DFT-LDA gives a neutral S vacancy (site 1 of 3) in a sheet of Hf2S3Se (36-atom cell, from the pure elements) (remark: doubtful: it includes the strain energy of another functional's geometry) a formation energy of 3.85 eV.
DFT (PBE) gives the point defect Al_Ga (q = 0) in InGaAl2N4 in #6 (32-atom cell, chemical potentials of the pure elements) a formation energy of -1.93 eV.
rSCAN gives the point defect V_H (q = 0) in ε-hafnium dihydride (supercell of 48 atoms, under hydrogen-rich conditions) (remark: doubtful: it includes the strain energy of another functional's geometry) a formation energy of 0.68 eV.
DFT-LDA predicts that the point defect V_Hf (q = 0) (site 3 of 3) in Hf3TiC2N2 in #160 (32-atom cell, chemical potentials of the pure elements) (remark: doubtful: it includes the strain energy of another functional's geometry) has a formation energy of 6.20 eV.
DFT (PBE) predicts that the point defect C_i (q = 0) in VF2 (vanadium(II) fluoride) in #136 (supercell of 24 atoms, under vanadium-rich conditions) has a formation energy of 2.41 eV.
DFT-LDA gives the point defect V_Mo (q = 0) in ZrMo2 in #141 (in-plane strain: -0.8% biaxial, plane: (001), cell size: 24 atoms, μ_Mo at the Mo-rich limit) (remark: doubtful: it includes the strain energy of another functional's geometry) a formation energy of 3.45 eV.
DFT (PBEsol) gives the point defect Sn_Mg (q = 0) in MgZnSn2O6 in #146 (40-atom cell, chemical potentials of the pure elements) a formation energy of 4.76 eV.
DFT (PBEsol) gives a neutral Si-on-Co antisite (site 2 of 2) in Co3NiSi8 in Cmmm (24-atom cell, from the pure elements) a formation energy of 3.03 eV.
PET-OMat-S (machine-learned potential) gives the point defect V_Cd (q = 0) in cubic spinel cadmium indate (28-atom cell, chemical potentials of the pure elements) a formation energy of 5.44 eV.
DFT (PBEsol) predicts that the point defect C_i (q = 0) in W2MoN3 in #187 (24-atom cell, chemical potentials of the pure elements) (remark: doubtful: it includes the strain energy of another functional's geometry) has a formation energy of 4.09 eV.
MACE-MPA-0+D3(BJ) (machine-learned potential) predicts that the point defect Ag_Na (q = 0) (site 1 of 2) in Na3AgS2 in #72 (24-atom cell, chemical potentials of the pure elements) has a formation energy of 1.92 eV.
PET-OMat-S (machine-learned potential) predicts that the point defect V_Al (q = 0) (next to 6 Al, 1 Cd and 3 Cu) in Cu3CdAl8 in #65 (24-atom cell, chemical potentials of the pure elements) has a formation energy of 0.77 eV.